- Y7GaCr8Te8O48 in P-1, (110) surface: r²SCAN+U (remark: may be polar) surface formation energy 1.31 J/m^2
- Hf2Pd2Au in Cmcm, (110) surface: r2SCAN meta-GGA surface formation energy 1.82 J/m^2
- Ta4V9 in R-3m, (0001) surface: r2SCAN meta-GGA surface formation energy 2.80 J/m^2
- (111) double perovskite Ba2YSbO6 surface: r2SCAN meta-GGA surface formation energy 1.68 J/m^2
- (11-20) PrPdZn surface in P-62m, #189: r2SCAN meta-GGA surface formation energy 1.09 J/m^2
- (101) RuGa2 surface in Fddd, #70: r2SCAN meta-GGA surface formation energy 1.73 J/m^2
- (010) BaNb2O6 surface in Pbam, #55, alternative termination: r2SCAN meta-GGA surface formation energy 1.24 J/m^2
- (023) La2W3O12 surface in C2/c, #15: r2SCAN meta-GGA surface formation energy 0.62 J/m^2
- (130) Y4TlS2 surface in Cmcm, #63: r²SCAN+rVV10 surface formation energy 1.02 J/m^2
- (10-12) BaGeTeO6 surface in P-6c2, #188: r²SCAN+rVV10 (remark: may be polar) surface formation energy 1.05 J/m^2
- (0001) Zr5Ge3 surface in P63/mcm, #193: GGA-PBEsol surface formation energy 1.90 J/m^2
- (112) Rb3Nb(O2)4 surface in I-42m, #121: r2SCAN meta-GGA surface formation energy 0.37 J/m^2
- (40-3) Lu15YO16Se8 surface in Cm, #8: r2SCAN meta-GGA surface formation energy 0.75 J/m^2
- (0001) Sb3AsTe3 surface in R-3m, #166: r²SCAN+D4 surface formation energy 0.14 J/m^2
- (211) Zr2Ni2In surface in P4/mbm, #127, ISPIN = 1: r2SCAN meta-GGA surface formation energy 1.81 J/m^2
- (111) CsHgSbSe3 surface in Cmc21, #36: r²SCAN+rVV10 surface formation energy 0.33 J/m^2
- (0001) CaCdSeS surface in P3m1, #156: r²SCAN+rVV10 surface formation energy 0.47 J/m^2
- (110) SrWO4 surface in P21/c, #14: r²SCAN+rVV10 surface formation energy 0.65 J/m^2
- (211) CsCl-type TiZn surface: r2SCAN meta-GGA surface formation energy 2.13 J/m^2
- (100) double perovskite La2ZnPtO6 surface: r2SCAN meta-GGA surface formation energy 1.38 J/m^2
- MgCdGe2P4 in I-4, (102) surface: r²SCAN+rVV10 surface formation energy 0.93 J/m^2
- (011) Y2Ge2O7 surface in P21/m, #11: r²SCAN+rVV10 surface formation energy 1.23 J/m^2
- (112) CuCrO4 surface in Cmcm, #63: r²SCAN+U+rVV10 surface formation energy 0.58 J/m^2
- (10-1) Cu2HfSe3 surface in C2/m, #12: r²SCAN+rVV10 surface formation energy 0.49 J/m^2
- (11-1) NiAsO3 surface in P1, #1: r2SCAN meta-GGA (remark: may be polar) surface formation energy 0.85 J/m^2
- (010) Ta3Mo surface in Immm, #71: r2SCAN meta-GGA surface formation energy 2.73 J/m^2
- (101) La2WN3 surface in Immm, #71: r2SCAN meta-GGA surface formation energy 1.33 J/m^2
- (001) Cu2MgSiS4 surface in I-42m, #121: r²SCAN+rVV10 surface formation energy 0.59 J/m^2
- BiAsTeSe2 in R3m, (11-20) surface: r²SCAN+rVV10 surface formation energy 0.52 J/m^2
- (021) Ca3Zn3Ga2 surface in Cmcm, #63: r2SCAN meta-GGA surface formation energy 0.84 J/m^2
- (0001) Sc2Co3Al surface in R-3m, #166: r²SCAN+rVV10 surface formation energy 2.08 J/m^2
- (101) TaRhGa surface in Pnma, #62: r2SCAN meta-GGA surface formation energy 1.98 J/m^2